DFT results

We ran MACE-MPA-0 (machine-learned potential) on HfTiGe$_{2}$Si$_{2}$ (C2, no. 5) and found that its G$_{VRH}$ is 87.06 GPa, its VRH Young's modulus is 216.2 GPa, its ν$_{H}$ is 0.242, its longitudinal acoustic velocity (polycrystalline average) is 5.881 km s⁻¹, its transverse acoustic velocity v$_{T}$ in polycrystalline form is 3.433 km s⁻¹ and its Debye characteristic temperature from elastic data is 449.6 K.
When Mg$_{4}$Cd$_{4}$S$_{4}$Te$_{3}$Se (Imm2, no. 44) is calculated with PET-OMAD-S (machine-learned potential), the G$_{VRH}$ is 14.23 GPa, the VRH Young's modulus is 38.79 GPa, the highest zone-center phonon frequency of the computed cell is 327.4 cm-1 and the formation energy referenced to the Pmm2 phases of MgCdSSe and MgCdSTe is 5.238 meV atom⁻¹.
We ran SevenNet-l3i5 (machine-learned potential) on Pd$_{2}$GeSi (Pmn2$_{1}$, no. 31) and found that its G$_{VRH}$ is 29.83 GPa and its VRH Young's modulus is 83.41 GPa.
When WMoSi$_{4}$ (C2/m, no. 12) is calculated with MACE-MPA-0 (machine-learned potential), the G$_{VRH}$ is 188.0 GPa and the VRH Young's modulus is 460.4 GPa.
When ordered In0.5Ga0.5AlO3 (R3, no. 146) is calculated with DFT (PBEsol), the G$_{VRH}$ is 101.3 GPa, the VRH Young's modulus is 262.0 GPa, the highest zone-center phonon frequency of the computed cell is 677.9 cm-1, the formation energy referenced to the R32 phases of GaAlO$_{3}$ and InAlO$_{3}$ is 3.945 meV atom⁻¹, the ν$_{H}$ is 0.293 and the longitudinal acoustic velocity (polycrystalline average) is 7.820 km s⁻¹.
We ran SevenNet-0 (machine-learned potential) on PdIrCo$_{3}$ (P2/m, no. 10) and found that its G$_{VRH}$ is 67.01 GPa, its VRH Young's modulus is 180.4 GPa, its highest zone-center phonon frequency of the computed cell is 272.3 cm-1 and its formation energy referenced to the R$\bar{3}$m phases of Ir$_{2}$Co$_{3}$ and Pd$_{2}$Co$_{3}$ is 26.02 meV atom⁻¹.
We ran DFT (PBEsol) on Ca$_{4}$F$_{6}$BrCl (Pm, no. 6) and found that its G$_{VRH}$ is 20.59 GPa, its VRH Young's modulus is 53.40 GPa, its highest zone-center phonon frequency of the computed cell is 377.9 cm-1 and its formation energy referenced to the R3m phases of Ca$_{2}$F$_{3}$Cl and Ca$_{2}$F$_{3}$Br is 2.010 meV atom⁻¹.
When PtPdTe4 (P21/c) is calculated with DFT (PBEsol), the G$_{VRH}$ is 28.06 GPa, the VRH Young's modulus is 76.82 GPa, the ν$_{H}$ is 0.369, the longitudinal acoustic velocity (polycrystalline average) is 3.781 km s⁻¹, the transverse acoustic velocity v$_{T}$ in polycrystalline form is 1.723 km s⁻¹ and the Debye characteristic temperature from elastic data is 201.1 K.
We ran rigid-ion Morse (force field) on zinc zirconate (R3c, no. 161) and found that its G$_{VRH}$ is 98.85 GPa, its VRH Young's modulus is 250.7 GPa, its single-crystal elastic constant C11 is 308.8 GPa, its single-crystal elastic constant C12 is 114.2 GPa, its single-crystal elastic constant C13 is 123.2 GPa and its single-crystal elastic constant C33 is 283.6 GPa.
We ran PET-MAD-S 1.6 (machine-learned potential) on Ta$_{3}$NbSi$_{4}$C$_{8}$ (P3m1, no. 156) and found that its G$_{VRH}$ is 112.2 GPa, its VRH Young's modulus is 285.7 GPa, its single-crystal elastic constant C11 is 370.1 GPa, its single-crystal elastic constant C12 is 102.8 GPa, its single-crystal elastic constant C13 is 130.2 GPa and its single-crystal elastic constant C33 is 429.1 GPa.
We ran DFT (PBE) on Ba$_{4}$ZrSnHf$_{2}$O$_{12}$ (I4/mmm, no. 139) and found that its G$_{VRH}$ is 95.37 GPa, its VRH Young's modulus is 236.4 GPa and its highest zone-center phonon frequency of the computed cell is 765.8 cm-1.
When MgZn$_{4}$Te$_{5}$ (R3m, no. 160) is calculated with PET-OMAD-S (machine-learned potential), the G$_{VRH}$ is 19.63 GPa, the VRH Young's modulus is 51.46 GPa, the single-crystal elastic constant C11 is 76.15 GPa, the single-crystal elastic constant C12 is 31.84 GPa, the single-crystal elastic constant C13 is 27.13 GPa and the single-crystal elastic constant C33 is 83.12 GPa.
We ran DFT (PBE) on K$_{2}$BiSbO$_{6}$ (R3, no. 146) and found that its G$_{VRH}$ is 26.67 GPa, its VRH Young's modulus is 69.19 GPa, its highest zone-center phonon frequency of the computed cell is 593.7 cm-1, its formation energy referenced to the R$\bar{3}$ phases of KSbO$_{3}$ and KBiO$_{3}$ is 2.031 meV atom⁻¹, its ν$_{H}$ is 0.297 and its longitudinal acoustic velocity (polycrystalline average) is 4.334 km s⁻¹.
When Pt$_{2}$Ni$_{3}$Cu (P2/m, no. 10) is calculated with EAM (force field), the G$_{VRH}$ is 57.76 GPa and the VRH Young's modulus is 157.5 GPa.
When Bi3Sb (Cm) is calculated with PET-OMAD-S (machine-learned potential), the G$_{VRH}$ is 17.47 GPa and the VRH Young's modulus is 45.22 GPa.
When Al$_{4}$As$_{3}$P (P$\bar{4}$3m, no. 215) is calculated with GFN1-xTB (tight binding), the G$_{VRH}$ is 30.45 GPa, the VRH Young's modulus is 79.56 GPa, the highest zone-center phonon frequency of the computed cell is 386.3 cm-1, the formation energy referenced to the F$\bar{4}$3m phases of AlP and AlAs is -20.06 meV atom⁻¹, the ν$_{H}$ is 0.306 and the empirical Vickers hardness estimate is 4.598 GPa.
When FeCoPtNi (Pmmm) is calculated with EAM (force field), the G$_{VRH}$ is 51.72 GPa and the VRH Young's modulus is 142.0 GPa.
We ran PET-OMat-S (machine-learned potential) on FeNi$_{3}$O$_{4}$ (Pm$\bar{3}$m, no. 221) (remark: not the ground state) and found that its G$_{VRH}$ is 74.95 GPa, its VRH Young's modulus is 198.2 GPa, its highest zone-center phonon frequency of the computed cell is 464.9 cm-1, its formation energy referenced to the Fm$\bar{3}$m phases of FeO and NiO is 24.69 meV atom⁻¹, its ν$_{H}$ is 0.322 and its longitudinal acoustic velocity (polycrystalline average) is 6.729 km s⁻¹.
When Pb$_{4}$SeS$_{3}$ (Pm$\bar{3}$m, no. 221) is calculated with DFT (PBE), the G$_{VRH}$ is 28.75 GPa, the VRH Young's modulus is 72.57 GPa, the formation energy referenced to the Fm$\bar{3}$m phases of PbSe and PbS is 10.02 meV atom⁻¹, the ν$_{H}$ is 0.262, the longitudinal acoustic velocity (polycrystalline average) is 3.458 km s⁻¹ and the transverse acoustic velocity v$_{T}$ in polycrystalline form is 1.963 km s⁻¹.
We ran DFT (PBEsol) on ThSc$_{3}$ (Pm$\bar{3}$m, no. 221) and found that its G$_{VRH}$ is 31.82 GPa, its VRH Young's modulus is 80.32 GPa, its highest zone-center phonon frequency of the computed cell is 190.1 cm-1, its ν$_{H}$ is 0.262, its longitudinal acoustic velocity (polycrystalline average) is 4.045 km s⁻¹ and its transverse acoustic velocity v$_{T}$ in polycrystalline form is 2.297 km s⁻¹.
When Ge$_{2}$SnN$_{4}$ (Pm, no. 6) is calculated with PET-OMAD-S (machine-learned potential), the G$_{VRH}$ is 32.24 GPa, the VRH Young's modulus is 87.52 GPa and the highest zone-center phonon frequency of the computed cell is 860.5 cm-1.
We ran PET-OMat-S (machine-learned potential) on NiAuIn$_{2}$ (C2/m, no. 12) and found that its G$_{VRH}$ is 28.11 GPa, its VRH Young's modulus is 76.23 GPa and its ν$_{H}$ is 0.356.
We ran DFT-LDA on SnBiSbTe$_{4}$ (R3m, no. 160) and found that its G$_{VRH}$ is 27.42 GPa, its VRH Young's modulus is 67.73 GPa, its single-crystal elastic constant C11 is 85.77 GPa, its single-crystal elastic constant C12 is 20.72 GPa, its single-crystal elastic constant C13 is 29.84 GPa and its single-crystal elastic constant C33 is 55.73 GPa.
When Hf$_{4}$AgZnGa$_{6}$ (C2/m, no. 12) is calculated with PET-OMAD-S (machine-learned potential), the G$_{VRH}$ is 71.04 GPa, the VRH Young's modulus is 177.9 GPa and the highest zone-center phonon frequency of the computed cell is 304.8 cm-1.